{"compound": "aqueous cleavage of the Zn-O bond of Zn(OH)(H2O)2-OZn(OH)(H2O)2 (a cluster model of an oxide of In, Ga, Zn or Sn, such as IGZO or ITO) by acetic acid", "system": "alternative path (not the lowest found) with the incoming ligand adding to the metal first, 3 extra explicit waters, 1 M etchant", "method": "PBE0-D3(BJ)/SMD//B3LYP-D4", "remark": "this method missed its lab check; the metal has fewer neighbors than in many solids, so may react far more easily than its film; the metal may hold too few waters; ωB97M-V's barriers on metals are below measured ones; forms with a further bridge, which can be much lower, were left out", "ΔG‡ at 25 °C (maximum rise in G from the reactants or any prior minimum) [kJ mol⁻¹]": 26.2}
{"compound": "wet-etch step in which H3PO4 in water breaks the Mo-O bond of the MoO3 cluster model MoO2(OH)-OMoO2OH", "system": "+1 explicit H₂O, etchant 1 mol/L, metal coordinates the incoming group first", "method": "PBE0-D3(BJ)/SMD//B3LYP-D4", "remark": "this method missed its lab check; the metal has fewer neighbors than in many solids, so may react far more easily than its film; the metal may hold too few waters; ωB97M-V's barriers on metals are below measured ones; forms with a further bridge, which can be much lower, were left out", "ΔG‡ at 25 °C (maximum rise in G from the reactants or any prior minimum) [kJ mol⁻¹]": 21.0, "log₁₀(k_TST/s⁻¹) per bond (25 °C, [etchant] = 1 M)": 9.1}
{"compound": "the aqueous cleavage of the Si-O bond of Si(CH3)(OH)2-OSiH3 (a cluster model of a low-k organosilicate) by water", "system": "6 further explicit waters, in pure water, associative path", "method": "ωB97M-V/C-PCM//B3LYP-D4", "remark": "this method missed its lab check", "ΔG‡ at 25 °C (maximum rise in G from the reactants or any prior minimum) [kJ mol⁻¹]": 105.0, "lg(k/s⁻¹) per bond from Eyring theory in pure H2O at 25 °C": -5.6}
{"compound": "the aqueous cleavage of the Si-O bond of Si(OH)3-OAs(OH)2 (a cluster model of arsenic-doped oxide) by two HF", "system": "3 further explicit waters, etchant at 1 mol/L, its parts already together, associative path", "method": "LC-ωPBE-D3(BJ)/SMD//B3LYP-D4", "remark": "this method missed its lab check", "ΔG‡ at 25 °C (maximum rise in G from the reactants or any prior minimum) [kJ mol⁻¹]": 57.7, "log10 of the pseudo-first-order Eyring rate constant per bond in s⁻¹ at 25 °C and 1 mol/L preassociated etchant": 2.7}